Computed values

Ca8Mg2Rh (space group C2/m) by r2SCAN -> colour CIELAB (L*) 83, colour CIELAB (a*) -2, colour CIELAB (b*) 10, colour CIELAB (C*) 10